{"formula": "Na2Te2O7", "sg": "Imma", "case": "holes", "xc": "r²SCAN + SOC", "remark": "The holes are so heavy that they may hop rather than move in bands, which the calculation assumes", "maximum S²σ/τ at room temperature [×10¹⁰ W/(m K² s)]": 12, "maximum S²σ/τ at 600 K [×10¹⁰ W/(m K² s)]": 13, "maximum S²σ/τ at 900 K [×10¹⁰ W/(m K² s)]": 13}
{"formula": "cubic nickel diphosphide", "sg": "Pa-3", "case": "holes", "xc": "HSE06 + SOC", "maximum S²σ/τ at room temperature [×10¹⁰ W/(m K² s)]": 26, "maximum S²σ/τ at 600 K [×10¹⁰ W/(m K² s)]": 89, "maximum S²σ/τ at 900 K [×10¹⁰ W/(m K² s)]": 150}
{"formula": "BaCO3 (barium carbonate)", "sg": "Pmmn", "case": "holes", "xc": "r²SCAN + SOC", "maximum S²σ/τ at room temperature [×10¹⁰ W/(m K² s)]": 13, "maximum S²σ/τ at 600 K [×10¹⁰ W/(m K² s)]": 30, "maximum S²σ/τ at 900 K [×10¹⁰ W/(m K² s)]": 39}
{"formula": "Bi2Te3 (bismuth telluride)", "sg": "P-3m1", "case": "electrons as charge carriers", "xc": "HSE06 + SOC", "maximum S²σ/τ at room temperature [×10¹⁰ W/(m K² s)]": 4.5, "maximum S²σ/τ at 600 K [×10¹⁰ W/(m K² s)]": 7.0, "maximum S²σ/τ at 900 K [×10¹⁰ W/(m K² s)]": 7.6}
{"formula": "In3AgP2Se2", "sg": "P-4m2", "case": "holes", "xc": "r²SCAN + SOC", "remark": "The undoped crystal's own electrons and holes change the coefficient by 10 μV/K or more up to 10¹⁸ per cm³ at 600 K and up to 10¹⁹ at 900 K, and the second set's often at heavier doping and lower temperature too. Those values, of which some even have their sign reversed, hang on the gap, and on giving electrons and holes the same relaxation time. r2SCAN usually makes a gap too narrow. HSE06 gives these bands a gap of 0.92 eV", "maximum power factor divided by relaxation time at room temperature with a Seebeck coefficient magnitude of at least 100 μV/K [×10¹⁰ W/(m K² s)]": 14}
{"formula": "laurionite-type strontium hydroxide iodide", "case": "holes", "xc": "r²SCAN + SOC", "maximum S²σ/τ at room temperature [×10¹⁰ W/(m K² s)]": 18, "maximum S²σ/τ at 600 K [×10¹⁰ W/(m K² s)]": 31, "maximum S²σ/τ at 900 K [×10¹⁰ W/(m K² s)]": 41}
{"formula": "CaMgIn4S8", "sg": "R3m", "case": "electrons", "xc": "r²SCAN + SOC", "maximum S²σ/τ at room temperature [×10¹⁰ W/(m K² s)]": 1.5, "maximum S²σ/τ at 600 K [×10¹⁰ W/(m K² s)]": 4.2, "maximum S²σ/τ at 900 K [×10¹⁰ W/(m K² s)]": 7.5}
{"formula": "BeSiP2", "sg": "I-42d", "case": "holes", "xc": "r²SCAN + SOC", "maximum S²σ/τ at room temperature [×10¹⁰ W/(m K² s)]": 18, "maximum S²σ/τ at 600 K [×10¹⁰ W/(m K² s)]": 50, "maximum S²σ/τ at 900 K [×10¹⁰ W/(m K² s)]": 87}
{"formula": "SnBaS2", "sg": "P21/c", "case": "holes", "xc": "HSE06 + SOC", "maximum S²σ/τ at room temperature [×10¹⁰ W/(m K² s)]": 8.1, "maximum S²σ/τ at 600 K [×10¹⁰ W/(m K² s)]": 20, "maximum S²σ/τ at 900 K [×10¹⁰ W/(m K² s)]": 29}
{"formula": "SnP4", "sg": "P21/c", "case": "holes", "xc": "r²SCAN + SOC", "remark": "The undoped crystal's own electrons and holes change the coefficient by 10 μV/K or more up to 10²⁰ per cm³ at 300 K, up to 10²⁰ at 600 K and up to 10²¹ at 900 K, and the second set's often at heavier doping and lower temperature too. Those values, of which some even have their sign reversed, hang on the overlap, and on giving electrons and holes the same relaxation time. r2SCAN can close a real gap. HSE06 gives these bands no gap", "maximum S²σ/τ at room temperature [×10¹⁰ W/(m K² s)]": 5.7, "maximum S²σ/τ at 600 K [×10¹⁰ W/(m K² s)]": 16, "maximum S²σ/τ at 900 K [×10¹⁰ W/(m K² s)]": 21}
{"formula": "Ag2CdSnS4", "sg": "Pm", "case": "electrons", "xc": "HSE06 + SOC", "maximum power factor divided by relaxation time at room temperature with a Seebeck coefficient magnitude of at least 100 μV/K [×10¹⁰ W/(m K² s)]": 1.4, "maximum power factor divided by relaxation time at 600 K with a Seebeck coefficient magnitude of at least 100 μV/K [×10¹⁰ W/(m K² s)]": 4.5, "maximum power factor divided by relaxation time at 900 K with a Seebeck coefficient magnitude of at least 100 μV/K [×10¹⁰ W/(m K² s)]": 9.9}
{"formula": "MgCuLaSe3", "sg": "P21/m", "case": "holes", "xc": "r²SCAN + SOC", "remark": "The undoped crystal's own electrons and holes change the coefficient by 10 μV/K or more up to 10¹⁸ per cm³ at 900 K, and the second set's often at heavier doping and lower temperature too. Those values hang on the gap, and on giving electrons and holes the same relaxation time. r2SCAN usually makes a gap too narrow. HSE06 gives these bands a gap of 1.49 eV", "maximum S²σ/τ at room temperature [×10¹⁰ W/(m K² s)]": 9.1, "maximum S²σ/τ at 600 K [×10¹⁰ W/(m K² s)]": 15, "maximum S²σ/τ at 900 K [×10¹⁰ W/(m K² s)]": 19}
{"formula": "ZnMgO2", "sg": "Pmc21", "case": "electrons as charge carriers", "xc": "HSE06 + SOC", "maximum S²σ/τ at room temperature [×10¹⁰ W/(m K² s)]": 2.3, "maximum S²σ/τ at 600 K [×10¹⁰ W/(m K² s)]": 6.5, "maximum S²σ/τ at 900 K [×10¹⁰ W/(m K² s)]": 12}
{"formula": "MgCd3Te4", "sg": "I-42m", "case": "electrons", "xc": "HSE06 + SOC", "maximum S²σ/τ at room temperature [×10¹⁰ W/(m K² s)]": 1.4, "maximum S²σ/τ at 600 K [×10¹⁰ W/(m K² s)]": 3.9, "maximum S²σ/τ at 900 K [×10¹⁰ W/(m K² s)]": 6.9}
{"formula": "SnP2Se3S3", "sg": "R3", "case": "electrons as charge carriers", "xc": "r²SCAN + SOC", "remark": "The undoped crystal's own electrons and holes change the coefficient by 10 μV/K or more up to 10¹⁸ per cm³ at 900 K, and the second set's often at heavier doping and lower temperature too. Those values hang on the gap, and on giving electrons and holes the same relaxation time. r2SCAN usually makes a gap too narrow. HSE06 gives these bands a gap of 1.51 eV", "maximum S²σ/τ at room temperature [×10¹⁰ W/(m K² s)]": 12, "maximum S²σ/τ at 600 K [×10¹⁰ W/(m K² s)]": 23, "maximum S²σ/τ at 900 K [×10¹⁰ W/(m K² s)]": 27}
{"formula": "GaRhRuTi", "sg": "F-43m", "case": "electrons as charge carriers", "xc": "r²SCAN + SOC", "remark": "The undoped crystal's own electrons and holes change the coefficient by 10 μV/K or more up to 10²¹ per cm³ at 300 K, up to 10²¹ at 600 K and up to 10²¹ at 900 K, and the second set's often at heavier doping and lower temperature too. Those values hang on the overlap, and on giving electrons and holes the same relaxation time. HSE06 gives these bands a gap of 0.09 eV", "maximum S²σ/τ at room temperature [×10¹⁰ W/(m K² s)]": 17, "maximum S²σ/τ at 600 K [×10¹⁰ W/(m K² s)]": 38, "maximum S²σ/τ at 900 K [×10¹⁰ W/(m K² s)]": 42}
{"formula": "CaTiO3 (calcium titanate)", "sg": "Cmcm", "case": "electrons as charge carriers", "xc": "HSE06 + SOC", "maximum power factor divided by relaxation time at room temperature with a Seebeck coefficient magnitude of at least 100 μV/K [×10¹⁰ W/(m K² s)]": 17}
{"formula": "Ge3Te2Se", "sg": "C2/m", "case": "electrons as charge carriers", "xc": "r²SCAN + SOC", "remark": "The undoped crystal's own electrons and holes change the coefficient by 10 μV/K or more up to 10¹⁸ per cm³ at 300 K, up to 10¹⁹ at 600 K and up to 10²⁰ at 900 K, and the second set's often at heavier doping and lower temperature too. Those values, of which some even have their sign reversed, hang on the gap, and on giving electrons and holes the same relaxation time. r2SCAN usually makes a gap too narrow. HSE06 gives these bands a gap of 0.31 eV", "maximum power factor divided by relaxation time at room temperature with a Seebeck coefficient magnitude of at least 100 μV/K [×10¹⁰ W/(m K² s)]": 40}
{"formula": "Sn3In2S7", "sg": "P21/m", "case": "electrons as charge carriers", "xc": "HSE06 + SOC", "maximum S²σ/τ at room temperature [×10¹⁰ W/(m K² s)]": 9.6, "maximum S²σ/τ at 600 K [×10¹⁰ W/(m K² s)]": 20, "maximum S²σ/τ at 900 K [×10¹⁰ W/(m K² s)]": 25}
{"formula": "SrNb2O6 (strontium metaniobate)", "sg": "Pbam", "case": "electrons as charge carriers", "xc": "HSE06 + SOC", "maximum S²σ/τ at room temperature [×10¹⁰ W/(m K² s)]": 5.7, "maximum S²σ/τ at 600 K [×10¹⁰ W/(m K² s)]": 16, "maximum S²σ/τ at 900 K [×10¹⁰ W/(m K² s)]": 24}
{"formula": "GaTeCl", "sg": "Pnnm", "case": "electrons as charge carriers", "xc": "HSE06 + SOC", "maximum S²σ/τ at room temperature [×10¹⁰ W/(m K² s)]": 17, "maximum S²σ/τ at 600 K [×10¹⁰ W/(m K² s)]": 42, "maximum S²σ/τ at 900 K [×10¹⁰ W/(m K² s)]": 65}
{"formula": "SnHfCa2O6", "sg": "P21/c", "case": "electrons as charge carriers", "xc": "r²SCAN + SOC", "maximum power factor divided by relaxation time at room temperature with a Seebeck coefficient magnitude of at least 100 μV/K [×10¹⁰ W/(m K² s)]": 10}
{"formula": "AlZnBS4", "sg": "I-4", "case": "holes", "xc": "HSE06 + SOC", "maximum S²σ/τ at room temperature [×10¹⁰ W/(m K² s)]": 27, "maximum S²σ/τ at 600 K [×10¹⁰ W/(m K² s)]": 51, "maximum S²σ/τ at 900 K [×10¹⁰ W/(m K² s)]": 58}
{"formula": "thortveitite-type scandium pyrogermanate", "case": "holes", "xc": "r²SCAN + SOC", "remark": "The holes are so heavy that they may hop rather than move in bands, which the calculation assumes", "maximum S²σ/τ at room temperature [×10¹⁰ W/(m K² s)]": 15, "maximum S²σ/τ at 600 K [×10¹⁰ W/(m K² s)]": 17, "maximum S²σ/τ at 900 K [×10¹⁰ W/(m K² s)]": 20}